{"formula": "monoclinic P6S18Zn4", "sg": "C2/m, No. 12", "case": "evaluated at temperature T = 300 K", "xc": "r2SCAN+rVV10", "lattice heat conductivity [W/m·K]": 1.5, "monoisotopic lattice thermal conductivity [W/m·K]": 1.5, "lattice thermal conductivity κL for 100 nm grains [W/m·K]": 1.1, "thermal diffusivity due to phonons [mm²/s]": 0.99, "isochoric heat capacity Cv [MJ/(m³ K)]": 1.56, "anharmonic phonon linewidth as a percentage of phonon frequency (weighted by heat capacity)": 1.8}
{"formula": "rhombohedral Cu3SeTe3V", "sg": "R3m, No. 160", "case": "evaluated at temperature T = 300 K", "xc": "r²SCAN", "lattice heat conductivity [W/m·K]": 6.0, "monoisotopic lattice thermal conductivity [W/m·K]": 6.2, "lattice thermal conductivity κL for 100 nm grains [W/m·K]": 3.1, "thermal diffusivity due to phonons [mm²/s]": 3.8, "isochoric heat capacity Cv [MJ/(m³ K)]": 1.58, "anharmonic phonon linewidth as a percentage of phonon frequency (weighted by heat capacity)": 1.0}
{"formula": "M-LiO8Ta3", "case": "evaluated at temperature T = 300 K", "xc": "r²SCAN", "lattice heat conductivity [W/m·K]": 3.3, "monoisotopic lattice thermal conductivity [W/m·K]": 3.3, "lattice thermal conductivity κL for 100 nm grains [W/m·K]": 2.6, "thermal diffusivity due to phonons [mm²/s]": 1.2, "isochoric heat capacity Cv [MJ/(m³ K)]": 2.71, "anharmonic phonon linewidth as a percentage of phonon frequency (weighted by heat capacity)": 3.2}
{"formula": "rhombohedral ordered BaTe0.5Se0.5", "sg": "R-3m, No. 166", "case": "evaluated at temperature T = 300 K", "xc": "r2SCAN+rVV10", "phononic part of the thermal conductivity for heat flow along the crystallographic a axis [W/m·K]": 5.4, "b-direction phonon thermal conductivity kph [W/m·K]": 5.4, "κL along c [W/m·K]": 6.2}
{"formula": "monoclinic AlBiCa2O6", "sg": "P21/c, No. 14", "case": "evaluated at temperature T = 600 K", "xc": "r²SCAN", "phononic part of the thermal conductivity for heat flow along the crystallographic a axis [W/m·K]": 2.4, "b-direction phonon thermal conductivity kph [W/m·K]": 2.4, "κL along c [W/m·K]": 2.4}
{"formula": "tetragonal As4BeGe2Zn", "sg": "I-4, No. 82", "case": "evaluated at temperature T = 600 K", "xc": "r²SCAN", "phononic part of the thermal conductivity for heat flow along the crystallographic a axis [W/m·K]": 13, "b-direction phonon thermal conductivity kph [W/m·K]": 13, "κL along c [W/m·K]": 12}
{"formula": "rhombohedral NiO6Sr4", "sg": "R-3c, No. 167", "case": "evaluated at temperature T = 600 K", "xc": "r2SCAN+U", "lattice heat conductivity [W/m·K]": 2.3, "monoisotopic lattice thermal conductivity [W/m·K]": 2.3, "lattice thermal conductivity κL for 100 nm grains [W/m·K]": 2.0, "thermal diffusivity due to phonons [mm²/s]": 0.84, "isochoric heat capacity Cv [MJ/(m³ K)]": 2.77, "anharmonic phonon linewidth as a percentage of phonon frequency (weighted by heat capacity)": 3.9}
{"formula": "orthorhombic strontium lutetium oxide", "sg": "Cmcm, No. 63", "case": "evaluated at temperature T = 600 K", "xc": "r²SCAN", "phononic part of the thermal conductivity for heat flow along the crystallographic a axis [W/m·K]": 5.7, "b-direction phonon thermal conductivity kph [W/m·K]": 3.8, "κL along c [W/m·K]": 3.1}
{"formula": "triclinic Cs2O2Pb", "sg": "P-1, No. 2", "case": "evaluated at temperature T = 300 K", "xc": "r2SCAN+rVV10", "phononic part of the thermal conductivity for heat flow along the crystallographic a axis [W/m·K]": 0.89, "b-direction phonon thermal conductivity kph [W/m·K]": 0.66, "κL along c [W/m·K]": 0.62}
{"formula": "tetragonal cupric oxide", "sg": "I4/m, No. 87", "case": "evaluated at temperature T = 600 K", "xc": "r²SCAN", "lattice heat conductivity [W/m·K]": 11, "monoisotopic lattice thermal conductivity [W/m·K]": 11, "lattice thermal conductivity κL for 100 nm grains [W/m·K]": 7.0, "thermal diffusivity due to phonons [mm²/s]": 3.2, "isochoric heat capacity Cv [MJ/(m³ K)]": 3.46, "anharmonic phonon linewidth as a percentage of phonon frequency (weighted by heat capacity)": 2.6}
{"formula": "trigonal BaBi2Sr2", "sg": "P-3m1, No. 164", "case": "evaluated at temperature T = 300 K", "xc": "r2SCAN+rVV10", "phononic part of the thermal conductivity for heat flow along the crystallographic a axis [W/m·K]": 1.4, "b-direction phonon thermal conductivity kph [W/m·K]": 1.4, "κL along c [W/m·K]": 1.7}
{"formula": "tetragonal double perovskite AgAuCl6Cs2", "case": "evaluated at temperature T = 300 K", "xc": "r2SCAN+rVV10", "lattice heat conductivity [W/m·K]": 0.52, "monoisotopic lattice thermal conductivity [W/m·K]": 0.52, "lattice thermal conductivity κL for 100 nm grains [W/m·K]": 0.46, "thermal diffusivity due to phonons [mm²/s]": 0.37, "isochoric heat capacity Cv [MJ/(m³ K)]": 1.40, "anharmonic phonon linewidth as a percentage of phonon frequency (weighted by heat capacity)": 7.9}